MgSi2B6 (R3m); r2SCAN; magnetic moment per atom 0.00 Bohr magnetons per atom
cubic Cr3 Ga1 (No. 225); r2SCAN; bulk modulus 111 GPa
hexagonal Ir2 Si3 (No. 194); r2SCAN, from the Fermi surface; average Drude plasma frequency 5.86 eV
Na5Te (Pmmn); r2SCAN; ρ_calc 2.02 g/cm^3; cohesive energy of the solid 1.70 eV per atom; total DOS at the Fermi energy 0.324 per eV per atom
cubic Fe3 Ge4 Sb3 (No. 229); r2SCAN; formation energy from the elements 0.22 eV per atom
monoclinic Ni1 O7 P2 Zn1 (No. 14); r2SCAN+U; largest atomic magnetic moment 1.74 μB; μ0M 0.00 T; energy of the lowest non-ferromagnetic order relative to the ferromagnetic state -1 meV per magnetic atom
(110) chalcopyrite zinc silicon nitride surface; r2SCAN; IP 6.08 eV
KAl8SnBi2Sb7 (R3m); HSE06; calculated VBM–CBM gap 0.42 eV
NbMoF8 (Cmmm); r2SCAN+U+rVV10; largest atomic magnetic moment 1.59 μB; μ0M 0.00 T; energy of the lowest non-ferromagnetic order relative to the ferromagnetic state -7 meV per magnetic atom
CuPd3O4 (Pmna), temperature: 300; HSE06 (remark: without scattering by spins); largest eigenvalue of the κl tensor at 300 K (HSE06 + BTE) 77.70 W m⁻¹ K⁻¹; directionally averaged lattice thermal conductivity κL of the isotopically pure crystal at 300 K from the HSE06 phonon BTE 81.30 W m⁻¹ K⁻¹; HSE06 lattice thermal conductivity in the a direction at 300 K from the phonon BTE 77.70 W m⁻¹ K⁻¹; HSE06-BTE κl ∥ b at 300 K 67.41 W m⁻¹ K⁻¹; lattice thermal conductivity along the c axis at 300 K (BTE, HSE06) 77.50 W m⁻¹ K⁻¹
tetragonal Mg1 Sb1 Sc1 (No. 129); r2SCAN+rVV10; cell volume per atom 22.9 Å³ per atom
Sc2PdGe3 (P63/mmc); r2SCAN; calculated VBM–CBM gap 0.00 eV
BaCd4Al2 (I4/mmm); r2SCAN; cell volume per atom 23.9 Å³ per atom
tetragonal Ga1 In4 P5 (No. 82), start: r²SCAN; G₀W₀@r2SCAN; r2SCAN-based G0W0 direct–fundamental gap difference 0.00 eV
orthorhombic La1 O3 Sr2 (No. 71); r2SCAN+rVV10; bulk modulus 110 GPa
orthorhombic Mg2 S3 Zn1 (No. 36); r2SCAN (remark: without LO-TO splitting); highest-frequency Γ mode without LO–TO splitting 350 cm^-1